Calculated properties

chalcopyrite zinc silicon diarsenide was studied in DFT-r2SCAN (remark: doubtful: it includes the strain energy of another functional's geometry), where its ΔHf equals -0.3 eV per atom. When it is measured, the formation enthalpy is -92.9 kJ/mol.